ferroelectric Pca2_1 ZrO2(001) film sandwiched between N-terminated TaN(111) electrodes under short-circuit conditions, 8 cation planes thick, rock-salt TaN strained to fit the film, abrupt single-domain model, polarization counted from cubic fluorite, polarity named as it started, planes counted from the interface that the polarization points away from | r2SCAN+rVV10 (remark: not checked against measurements; the film didn't stay uniform, so its phase and any polarization are only the starting ones; an electrode reconstructed) | out-of-plane polar displacement of cations relative to anions in cation layer 2: 0.50 Å | out-of-plane polar displacement of cations relative to anions in cation layer 3: 0.51 Å | out-of-plane polar displacement of cations relative to anions in cation layer 4: 0.54 Å | out-of-plane polar displacement of cations relative to anions in cation layer 5: 0.54 Å | out-of-plane polar displacement of cations relative to anions in cation layer 6: 0.55 Å | out-of-plane polar displacement of cations relative to anions in cation layer 7: 0.55 Å
ferroelectric o-phase (Pca21) Hf0.5Zr0.5O2 (001) layer between two grounded Mo (111) contacts, 8 cation planes thick, ordered alloy, bcc Mo strained to fit the film, abrupt single-domain model, polarization counted from cubic fluorite, planes counted from the interface that the polarization points away from | r2SCAN+rVV10 (remark: not checked against measurements; the electrode is strained by up to 6.3%; an electrode reconstructed) | out-of-plane polar displacement of cations relative to anions in cation layer 2: 0.33 Å | out-of-plane polar displacement of cations relative to anions in cation layer 3: 0.33 Å | out-of-plane polar displacement of cations relative to anions in cation layer 4: 0.34 Å | out-of-plane polar displacement of cations relative to anions in cation layer 5: 0.34 Å | out-of-plane polar displacement of cations relative to anions in cation layer 6: 0.35 Å | out-of-plane polar displacement of cations relative to anions in cation layer 7: 0.37 Å
ferroelectric Pca2_1 ZrO2(001) film sandwiched between Zr-terminated ZrN(111) electrodes under short-circuit conditions, 8-cation-layer single-domain film, rock-salt ZrN electrodes strained to match it, atomically abrupt interfaces, polarization relative to the cubic fluorite phase, layers counted from the interface at the tail of the polarization vector | r2SCAN+rVV10 (remark: not checked against measurements; the electrode is strained by up to 6.2%) | out-of-plane polar displacement of cations relative to anions in cation layer 2: 0.25 Å | out-of-plane polar displacement of cations relative to anions in cation layer 3: 0.26 Å | out-of-plane polar displacement of cations relative to anions in cation layer 4: 0.26 Å | out-of-plane polar displacement of cations relative to anions in cation layer 5: 0.26 Å | out-of-plane polar displacement of cations relative to anions in cation layer 6: 0.25 Å | out-of-plane polar displacement of cations relative to anions in cation layer 7: 0.20 Å
short-circuited metal-ferroelectric-metal capacitor with (001)-oriented Pca21 Hf0.5Zr0.5O2 and RuAl(110) electrodes, 4 cation planes thick, ordered alloy, CsCl-type RuAl strained to fit the film, abrupt single-domain model, polarization counted from cubic fluorite, planes counted from the interface that the polarization points away from | r2SCAN+rVV10 (remark: not checked against measurements) | out-of-plane polar displacement of cations relative to anions in cation layer 2: 0.28 Å | out-of-plane polar displacement of cations relative to anions in cation layer 3: 0.30 Å
a shorted capacitor of polar (Pca21) Hf0.5Zr0.5O2 (001) between B-ended ZrB2(0001) electrodes, 8 cation planes thick, ordered alloy, AlB2-type ZrB2 strained to fit the film, abrupt single-domain model, polarization counted from cubic fluorite, planes counted from the interface that the polarization points away from | r2SCAN+rVV10 (remark: not checked against measurements) | out-of-plane polar displacement of cations relative to anions in cation layer 2: 0.31 Å | out-of-plane polar displacement of cations relative to anions in cation layer 3: 0.33 Å | out-of-plane polar displacement of cations relative to anions in cation layer 4: 0.33 Å | out-of-plane polar displacement of cations relative to anions in cation layer 5: 0.34 Å | out-of-plane polar displacement of cations relative to anions in cation layer 6: 0.35 Å | out-of-plane polar displacement of cations relative to anions in cation layer 7: 0.33 Å
a shorted capacitor of polar (Pca21) Hf0.5Zr0.5O2 (001) between W(110) electrodes, 8 cation planes thick, ordered alloy, bcc W strained to fit the film, abrupt single-domain model, polarization counted from cubic fluorite, with Ti in place of all the outermost cations at its top interface, polarized toward the top interface, planes counted from the interface that the polarization points away from | r2SCAN+rVV10 (remark: not checked against measurements) | out-of-plane polar displacement of cations relative to anions in cation layer 2: 0.30 Å | out-of-plane polar displacement of cations relative to anions in cation layer 3: 0.31 Å | out-of-plane polar displacement of cations relative to anions in cation layer 4: 0.31 Å | out-of-plane polar displacement of cations relative to anions in cation layer 5: 0.32 Å | out-of-plane polar displacement of cations relative to anions in cation layer 6: 0.33 Å | out-of-plane polar displacement of cations relative to anions in cation layer 7: 0.33 Å
Al(111)/w-Al0.67Sc0.33N(0001)/Al(111) capacitor in short circuit, 8 cation planes thick, ordered alloy with zigzag chains of the rarer cation, fcc Al strained to fit the film, abrupt single-domain model, with 1/3 N removed and 1/3 O added for each outermost cation at its top interface, polarized away from the top interface, planes counted from the interface that the polarization points away from | r2SCAN+rVV10 (remark: not checked against measurements) | out-of-plane polar displacement of cations relative to anions in cation layer 2: 0.51 Å | out-of-plane polar displacement of cations relative to anions in cation layer 3: 0.51 Å | out-of-plane polar displacement of cations relative to anions in cation layer 4: 0.51 Å | out-of-plane polar displacement of cations relative to anions in cation layer 5: 0.51 Å | out-of-plane polar displacement of cations relative to anions in cation layer 6: 0.51 Å | out-of-plane polar displacement of cations relative to anions in cation layer 7: 0.50 Å
ferroelectric Pca2_1 HfO2(001) film sandwiched between N-terminated WN(0001) electrodes under short-circuit conditions, 8 cation layers thick, NiAs-type WN strained to match the film, single domain with abrupt interfaces, polarization relative to cubic fluorite, layers numbered along the polarization direction | r2SCAN+rVV10 (remark: not checked against measurements; the electrode is strained by up to 6.7%; an electrode reconstructed) | out-of-plane polar displacement of cations relative to anions in cation layer 2: 0.43 Å | out-of-plane polar displacement of cations relative to anions in cation layer 3: 0.43 Å | out-of-plane polar displacement of cations relative to anions in cation layer 4: 0.44 Å | out-of-plane polar displacement of cations relative to anions in cation layer 5: 0.44 Å | out-of-plane polar displacement of cations relative to anions in cation layer 6: 0.45 Å | out-of-plane polar displacement of cations relative to anions in cation layer 7: 0.46 Å
ferroelectric Pca2_1 Hf0.5Zr0.5O2(001) film sandwiched between Ti-terminated TiN(111) electrodes under short-circuit conditions, 8 cation planes thick, ordered alloy, at -2% biaxial strain, rock-salt TiN strained to fit the film, abrupt single-domain model, polarization counted from cubic fluorite, planes counted from the interface that the polarization points away from | r2SCAN+rVV10 (remark: not checked against measurements) | out-of-plane polar displacement of cations relative to anions in cation layer 2: 0.26 Å | out-of-plane polar displacement of cations relative to anions in cation layer 3: 0.28 Å | out-of-plane polar displacement of cations relative to anions in cation layer 4: 0.28 Å | out-of-plane polar displacement of cations relative to anions in cation layer 5: 0.28 Å | out-of-plane polar displacement of cations relative to anions in cation layer 6: 0.28 Å | out-of-plane polar displacement of cations relative to anions in cation layer 7: 0.27 Å
ferroelectric o-phase (Pca21) ZrO2 (001) layer between two grounded W (110) contacts, 4 cation planes thick, bcc W strained to fit the film, abrupt single-domain model, polarization counted from cubic fluorite, planes counted from the interface that the polarization points away from | r2SCAN+rVV10 (remark: not checked against measurements) | out-of-plane polar displacement of cations relative to anions in cation layer 2: 0.30 Å | out-of-plane polar displacement of cations relative to anions in cation layer 3: 0.32 Å
shorted ZrO2-based FeCAP (Pca21 phase, (001) orientation) with NiSi2(001) electrodes terminated by silicon, 8 cation planes thick, fluorite-type NiSi2 strained to fit the film, abrupt single-domain model, polarization counted from cubic fluorite, planes counted from the interface that the polarization points away from | r2SCAN+rVV10 (remark: not checked against measurements; the electrode is strained by up to 5.8%; an electrode reconstructed) | out-of-plane polar displacement of cations relative to anions in cation layer 2: 0.28 Å | out-of-plane polar displacement of cations relative to anions in cation layer 3: 0.29 Å | out-of-plane polar displacement of cations relative to anions in cation layer 4: 0.29 Å | out-of-plane polar displacement of cations relative to anions in cation layer 5: 0.29 Å | out-of-plane polar displacement of cations relative to anions in cation layer 6: 0.30 Å | out-of-plane polar displacement of cations relative to anions in cation layer 7: 0.28 Å